{"compound": "argutite (germanium oxide)", "system": "Ru replacing Ge, charge 0, spin 1, about D2h symmetry, nucleus: Ge with 6 O at 1.88 to 1.91 Å, 3.44 Å from the atom with the most spin, mean of 4 alike", "method": "r2SCAN on HSE06 geometries", "germanium-73 quadrupole coupling constant (QCC) [MHz]": 14.5, "Voronoi atomic spin population ρ [electrons]": -0.001}